| Formula | Symmetry | System | Method | Remark | Largest local magnetic moment (spin contribution) [μ_B] |
|---|---|---|---|---|---|
| CsSrBi | P4/nmm | In-for-Sr substitution, 1-in-8 replacement | hybrid DFT (HSE06) | - | 0.074 |
| ScInCrF₆ | C2 | - | optPBE-vdW | - | 3.669 |
| Cs₂MnZnF₆ | Fm-3m | - | DFT (r2SCAN) | - | 4.475 |
| CsRb₃Cd₂Sn₂ | Pm | neutral Rb vacancy (site 1 of 3), 32 atoms/cell | hybrid DFT (HSE06) | - | 0.139 |
| Rb₄IrO₄ | C2/m | - | SOGGA | - | 1.583 |
| monoclinic ZrO2 | P21/c | V substituting for Zr, 1 in 8 | DFT-PBEsol | doubtful: differences from other cells or methods may come from unequal k-meshes, smearings or other settings | 0.771 |
| La₂ScTiO₆(010) | P2₁/c | thickness t = 5.7 Å | HSEsol | doubtful: the result may have an error that comes from the set-up or the analysis | 0.588 |
| K₂Na₃LiNi₂O₄ | C222 | - | LDA+U | - | 0.946 |
| Ba₂CoN₂(001) | I4/mmm | thickness t = 12.7 Å | hybrid DFT (HSE06) | - | 0.929 |
| YMg₁₅C₁₆N₃₂ | R-3m | - | hybrid DFT (HSE06) | doubtful | 0.068 |
| CsAgF₃ | C2/m | Cu-for-Ag substitution, 1-in-6 replacement | DFT-PBEsol | doubtful | 0.370 |
| K₄Ag₂SbBi | Amm2 | neutral Sb vacancy, 32 atoms/cell | hybrid DFT (HSE06) | - | 0.042 |